Computed values

Task: estimate the r²SCAN+rVV10 result for wurtzite AlN co-doped with Li (2.08% of cation sites) and Ti (4.17% of cation sites) (no applied stress, one SQS realization with cell contents Al45Ti2LiN48) (remark: this method missed its lab check).
Answer: piezoelectric coupling coefficient kt^2 8.0 %

Q: What does PBEsol give for wurtzite-type AlN with boron on 8.33% of the cation sites, filling adjoining basal planes sequentially (no applied stress or strain, modeled with an Al44B4N48 cell) (remark: the same calculation in r2SCAN+rVV10 missed its lab check)?
A: The piezoelectric coupling coefficient kt^2 is 7.3 %.

Q: What does LDA give for Y-doped wurtzite GaN with Y on 33.3% of cation sites ((0001) film, biaxial strain ε = 0%, one quasi-random cation arrangement in a Ga32Y16N48 cell) (remark: not checked against measurements)?
A: The piezoelectric coupling coefficient kt^2 is 11.9 %.

Q: What does r²SCAN+rVV10 give for wurtzite AlN with Zn on 8.33% of the cation sites and Si on 8.33% of the cation sites ((0001) film at +1% biaxial strain, one quasi-random Al40Zn4Si4N48 cell) (remark: this method missed its lab check)?
A: The piezoelectric coupling coefficient kt^2 is 7.6 %.

Q: What does r²SCAN+rVV10 give for Ga-doped wurtzite Al0.67Sc0.33N with Ga on 8.33% of cation sites ((0001) film, biaxial strain ε = -1%, one quasi-random cation arrangement in an Al28Sc16Ga4N48 cell) (remark: this method missed its lab check)?
A: The piezoelectric coupling coefficient kt^2 is 14.4 %.

Q: What does r²SCAN+rVV10 give for B-doped wurtzite Al0.67Sc0.33N with B on 8.33% of cation sites ((0001) film, biaxial strain ε = +1%, one quasi-random cation arrangement in an Al28Sc16B4N48 cell) (remark: this method missed its lab check)?
A: The piezoelectric coupling coefficient kt^2 is 19.6 %.

Task: estimate the r2SCAN result for wurtzite AlN with Sc on 50% of the cation sites (stress-free, one quasi-random Al24Sc24N48 cell) (remark: the same calculation in r2SCAN+rVV10 missed its lab check).
Answer: piezoelectric coupling coefficient kt^2 39.8 %

Q: What does PBEsol give for wurtzite AlN co-doped with Ca (16.7% of cation sites) and Ti (16.7% of cation sites) ((0001) film, biaxial strain ε = -1%, one quasi-random cation arrangement in an Al32Ca8Ti8N48 cell) (remark: the same calculation in r2SCAN+rVV10 missed its lab check)?
A: The piezoelectric coupling coefficient kt^2 is 6.5 %.

Q: What does r2SCAN give for wurtzite AlN co-doped with Mg (25% of cation sites) and W (8.33% of cation sites) (no applied stress, one SQS realization with cell contents Al32Mg12W4N48) (remark: the same calculation in r2SCAN+rVV10 missed its lab check)?
A: The piezoelectric coupling coefficient kt^2 is 10.8 %.

Task: estimate the PBEsol result for Y-doped wurtzite Al0.75Sc0.25N with Y on 8.33% of cation sites ((0001) film, biaxial strain ε = -3%, one quasi-random cation arrangement in an Al32Sc12Y4N48 cell) (remark: the same calculation in r2SCAN+rVV10 missed its lab check).
Answer: piezoelectric coupling coefficient kt^2 9.0 %

Task: estimate the r2SCAN result for wurtzite GaN with Er on 4.17% of the cation sites (stress-free, one quasi-random Ga46Er2N48 cell) (remark: not checked against measurements).
Answer: piezoelectric coupling coefficient kt^2 1.9 %

Q: What does HSE06 give for La-doped wurtzite GaN with La on 4.17% of cation sites (no applied stress, one SQS realization with cell contents Ga46La2N48) (remark: not checked against measurements)?
A: The piezoelectric coupling coefficient kt^2 is 1.9 %.

Q: What does PBEsol give for wurtzite AlN co-doped with Mg (8.33% of cation sites) and Hf (8.33% of cation sites) ((0001) film, biaxial strain ε = -3%, one quasi-random cation arrangement in an Al40Mg4Hf4N48 cell) (remark: the same calculation in r2SCAN+rVV10 missed its lab check)?
A: The piezoelectric coupling coefficient kt^2 is 5.1 %.

Task: estimate the LDA result for wurtzite GaN co-doped with Mg (25% of cation sites) and W (8.33% of cation sites) (no applied stress, one SQS realization with cell contents Ga32Mg12W4N48) (remark: not checked against measurements; the gap is narrow, which makes responses unsure).
Answer: piezoelectric coupling coefficient kt^2 3.8 %

Q: What does LDA give for wurtzite Zn0.67Mg0.33O with 6.25% uncompensated vacancies on the oxygen sublattice (no applied stress, one SQS realization with cell contents Zn32Mg16O45) (remark: not checked against measurements)?
A: The piezoelectric coupling coefficient kt^2 is 11.3 %.

Task: estimate the PBEsol result for wurtzite GaN with B on 8.33% of the cation sites (stress-free, one quasi-random Ga44B4N48 cell) (remark: not checked against measurements).
Answer: piezoelectric coupling coefficient kt^2 0.9 %

Q: What does HSE06 give for Gd-doped wurtzite Al0.75Sc0.25N with Gd on 8.33% of cation sites (no applied stress, one SQS realization with cell contents Al32Sc12Gd4N48) (remark: the same calculation in r2SCAN+rVV10 missed its lab check)?
A: The piezoelectric coupling coefficient kt^2 is 17.0 %.

Task: estimate the r²SCAN+rVV10 result for wurtzite Al0.67Sc0.33N with B on 8.33% of the cation sites (stress-free, one quasi-random Al28Sc16B4N48 cell) (remark: this method missed its lab check).
Answer: piezoelectric coupling coefficient kt^2 13.6 %

Q: What does PBEsol give for wurtzite AlN:Mg,Zr (12.5 cation% Mg, 12.5 cation% Zr, dopants filling adjacent basal cation planes sequentially) (no applied stress or strain, modeled with an Al36Mg6Zr6N48 cell) (remark: the same calculation in r2SCAN+rVV10 missed its lab check)?
A: The piezoelectric coupling coefficient kt^2 is 6.5 %.

Q: What does r²SCAN+rVV10 give for wurtzite ZnO co-doped with Li (8.33% of cation sites) and Al (8.33% of cation sites) (no applied stress, one SQS realization with cell contents Zn40Li4Al4O48) (remark: not checked against measurements)?
A: The piezoelectric coupling coefficient kt^2 is 9.0 %.

Task: estimate the LDA result for wurtzite Al0.67Sc0.33N with Be on 4.17% of the cation sites and O on 4.17% of the anion sites (stress-free, one quasi-random Al30Sc16Be2N46O2 cell) (remark: the same calculation in r2SCAN+rVV10 missed its lab check).
Answer: piezoelectric coupling coefficient kt^2 29.2 %

Q: What does HSE06 give for wurtzite AlN with Nd on 8.33% of the cation sites (stress-free, one quasi-random Al44Nd4N48 cell) (remark: the same calculation in r2SCAN+rVV10 missed its lab check)?
A: The piezoelectric coupling coefficient kt^2 is 7.2 %.

Q: What does PBEsol give for wurtzite GaN co-doped with Mg (4.17% of cation sites) and Ta (2.08% of cation sites) (no applied stress, one SQS realization with cell contents Ga45Mg2TaN48) (remark: not checked against measurements)?
A: The piezoelectric coupling coefficient kt^2 is 1.8 %.

Q: What does r2SCAN give for wurtzite Al0.75Sc0.25N with titanium substituted on 18.8% of cation sites and a compensating cation-vacancy concentration of 6.25% of cation sites (no applied stress, one SQS realization with cell contents Al24Sc12Ti9N48) (remark: the same calculation in r2SCAN+rVV10 missed its lab check)?
A: The piezoelectric coupling coefficient kt^2 is 30.3 %.